{"formula": "tetragonal Ti5Mn4Fe", "sg": "P4/mmm, No. 123", "xc": "r2SCAN meta-GGA", "remark": "doubtful", "volume [Å^3/atom]": 13.8}